First-principles data

monoclinic hafnia, complex formed by a vacancy on the O sublattice and F at the O position, charge -2, spin 1/2, on the O site with 4 Hf at a mean 2.20 Å and the O site with 3 Hf at a mean 2.08 Å, about C1 symmetry, nucleus: O with 3 Hf at 2.02 to 2.11 Å, 3.63 Å from the atom with the most spin; r2SCAN on HSE06 geometries (remark: in a test radical the isotropic part was over 25% off the all-electron value); isotropic part of the ¹⁷O hyperfine tensor: -8.50 MHz; b(¹⁷O) in A∥ = a + 2b: -2.08 MHz
α-quartz silica, complex formed by the H interstitial and Sn at the Si position, charge 0, spin 1/2, about C1 symmetry, nucleus: O with 2 Si at 1.62 Å, 3.4 Å from the atom with the most spin; HSE06; isotropic part of the ¹⁷O hyperfine tensor: -7.48 MHz; b(¹⁷O) in A∥ = a + 2b: -1.31 MHz; e²qQ/h for ¹⁷O: -5.34 MHz; EFG asymmetry parameter η: 0.22; spin-up minus spin-down electron count in the atom's Voronoi cell: 0.019 electrons; atomic s spin population ρ_s (PAW sphere): 0.001 electrons